At the rVV10 level, a neutral Mo antisite on the Se site (site 4 of 4) in ordered W₀.₅Mo₀.₅Se₂ (R3m) (24-site supercell, all Δμ = 0 relative to the elemental phases) shows a formation enthalpy of 4.7 eV.
At the HISS level, the neutral As vacancy (site 2 of 3) in Pd₃ScCa₂As₄ (P4̄m2) (supercell size: 40 atoms) shows an electronic density of states near the Fermi level (within about 0.4 eV) of 0.269 states/eV per atom.
At the HSE06 level, a Bi substitutional on Au in AuBa₂S₃ (C2/m) (site fraction 1/5) (remark: doubtful: it includes the strain energy of another functional's geometry) shows a substitutional energy of 0.4 eV.
At the LDA level, ordered GeS₀.₅Te₀.₅(0 1 0) surface (P2₁/m) (10.0 Å thin film) (remark: doubtful: it includes the strain energy of another functional's geometry) shows a surface energy σ of 0.4 J/m².
According to r2SCAN, ordered ScTe₀.₅S₀.₅(112̄0) surface (P6₃/mmc) (3.8 Å thin film) has a surface energy σ of 0.7 J/m².
Experiment gives In2O3 (R-3c) a formation enthalpy of -925.92 kJ/mol (α, 298 K). At the TPSS level, corundum-type In2O3 (R-3c) (remark: doubtful: it includes the strain energy of another functional's geometry) shows a heat of formation of -1.6 eV per atom.
According to r2SCAN, a neutral V-on-Sb antisite in Hf6VSb2 (P31m) (27-atom cell) has an electronic density of states near the Fermi level (within about 0.4 eV) of 0.811 states/eV per atom.
According to r2SCAN, V substituting for Ta in L12 TaRh3 (Pm-3m) (1 in 8) has a lattice parameter a of 3.859 Å, an average bond length at the dopant site (12 nearest neighbors) of 2.698 Å and a relative change in volume per atom of -0.807 %.
At the r2SCAN level, NbTiGe₂Si₂(1 0 0) surface (C2) (8.5 Å thin film) shows an avg. NN distance rNN of 2.529 Å, a slab thickness between the outermost nuclei of 6.788 Å and a min. internuclear distance of 2.371 Å.
According to LDA, a Ga substitutional on Sb in AmSb (R3̄m) (site fraction 1/14) (remark: doubtful) has an electronic density of states near the Fermi level (within about 0.4 eV) of 2.391 states/eV per atom.
According to r2SCAN, a Pd substitutional on Rh in Al₂Cu₂NiRhHf₂ (P4̄m2) (site fraction 1/4) has a lattice parameter a of 4.361 Å, a cell length c of 6.187 Å, an average bond length at the dopant site (8 nearest neighbors) of 2.710 Å and a relative change in volume per atom of 0.298 %.
At the r2SCAN level, a neutral Li interstitial in LaBaNO (R3m) (supercell size: 28 atoms) shows a maximum displacement of a host atom from its unrelaxed position of 0.381 Å.
At the SCAN+rVV10 level, α-Cr₂Ti shows a calculated bandgap energy of 0.0 eV.
At the GAM level, Al₅IrFe₄(1 1 0) surface (P4/mmm) (8.2 Å thin film) (remark: doubtful) shows a WF of 4.5 eV.
According to r2SCAN, Rh₂TaMg(1 1 0) surface (P4/mmm) (6.4 Å thin film) has an electronic density of states near the Fermi level (within about 0.2 eV) of 0.766 states/eV per atom.
According to rVV10, Ta2W2O11 (R-3m) has a heat of formation of -2.6 eV per atom.
According to HSE06, In₂BP₃ (I4̄m2) (remark: doubtful) has a me* of 0.27 mₑ.
At the HSE06 level, Mg₅CaSe₆(0 1 0) surface (C2/m) (5.9 Å thin film) shows a calculated smallest direct gap of 0.639 eV.
According to HSE06, a Ga substitutional on Ni in NiBa₃O₄ (R3̄c) (site fraction 1/4) has a calculated energy separation between the highest filled and lowest empty states of 1.200 eV, a net spin magnetization integrated over the cell of 5 μ_B and a largest local magnetic moment (spin contribution) of 1.529 μ_B.
At the HSE06 level, a neutral I vacancy (site 1 of 2) in Na2TlBiI6 (R3) (30-atom cell) shows a calculated widest gap in the density of states around EF of 1.500 eV, a calculated energy separation between the highest filled and lowest empty states of 1.500 eV, a net spin magnetization integrated over the cell of 1 μ_B and a largest local magnetic moment (spin contribution) of 0.418 μ_B.
At the r2SCAN+D3(BJ) level, Ag2Au2AsP3O8 (Pm) shows an average nearest-neighbor distance around P (CN = 3) of 1.629 Å and an average nearest-neighbor distance around As (CN = 3) of 1.764 Å.
According to HSE06, Rh₂LaO₆ (P3̄1m) has an electronic density of states near the Fermi level (within about 0.4 eV) of 0.184 states/eV per atom, a spin polarization near the Fermi level of -99.71 % and a largest local magnetic moment (spin contribution) of 0.784 μ_B.
According to r2SCAN, a neutral Pd-on-Au antisite (site 1 of 2) in MnPd12Au3 (P4/mmm) (32-atom cell) has an average nearest-neighbor outward relaxation at the defect site of -0.017 Å and a maximum displacement of a host atom from its unrelaxed position of 0.026 Å.
At the HSE06 level, P substituting for S (site 2 of 3) in La3AgSnS7 (P63) (1 in 14) shows a lattice parameter a of 10.52 Å, a cell length c of 5.993 Å, a mean separation between the doped site and its nearest neighbour (NN) of 2.476 Å and a relative change in volume per atom of -0.034 %.
According to r2SCAN+D3(BJ), GaAl₄InSe₅S (Cm) has a volume per atom of 25 Å³/atom.
According to HSE06, W₂Ti₂C₃(1 1 0) surface (C2/m) (8.7 Å thin film) (remark: doubtful: it includes the strain energy of another functional's geometry) has a surface energy σ of 3.3 J/m².
According to BLYP, AlHf₂ (I4/mcm) has an electronic density of states near the Fermi level (within about 0.2 eV) of 1.103 states/eV per atom.
At the BEEF-vdW level, W₂K₂O₇(0 1 0) surface (P2₁/c) (13.7 Å thin film) (remark: doubtful: it includes the strain energy of another functional's geometry) shows a surface energy σ of 0.3 J/m².
At the HSE03 level, SrPt3 (R-3m) shows an electronic density of states near the Fermi level (within about 0.4 eV) of 0.477 states/eV per atom.
According to r2SCAN+rVV10, Li₂O(0 1 0) surface (Pnma) (4.6 Å thin film) has a calculated smallest direct gap of 2.849 eV.
According to r2SCAN, MgCu8In3 (P3m1) has an electronic density of states near the Fermi level (within about 0.4 eV) of 0.244 states/eV per atom.
According to HSE06, a neutral In antisite on the Sc site (site 2 of 2) in Al₂InSc₃N₆ (C2/m) (supercell size: 36 atoms) has a calculated widest gap in the density of states around EF of 2.559 eV and a calculated energy separation between the highest filled and lowest empty states of 2.559 eV.